initially clean ZrN(100) after adsorption of 1.2 Cl atoms per nm², 0.84 nm² cell; r2SCAN+rVV10 (remark: from a provisional projection); average Cl–Zr ICOHP of added Cl bonded to 1 Zr: -4.34 eV; mean BO(Cl–Zr) by ICOBI, added Cl bonded to 1 Zr: 0.70